DFT results

formula, case, method, remark, "minimum segregation energy over all sites, relative to a substitutional site in bulk HfO2 (negative if bound) [eV]"
N-substituted O site at the (110) twin boundary of monoclinic-phase HfO2, "in charge state -1, with 1.15 nm² of boundary area per solute atom", HSE06 hybrid DFT, not checked against measurements; no finite-size charge correction, -0.05